Computed values

formula & space group & system & method & remark & result \\
\hline
NbAs2 & I4/mmm & - & LDA & - & heat of formation -0.47 eV atom⁻¹ \\
Ga5AlP6 & P3m1 & in the unit cell of Ga5AlAs6 & HSE06@PBE & - & computed bandgap energy 1.41 eV \\
Au2BiAlO4 & P-3m1 & - & vdW-DF-cx & doubtful: it includes the strain energy of another functional's geometry & heat of formation -1.20 eV atom⁻¹ \\
FeCoB2 & Pmc2_1 & [001] axis strained uniaxially by +0.8% & PBE & - & mean atomic volume 7.9 Å3/atom \\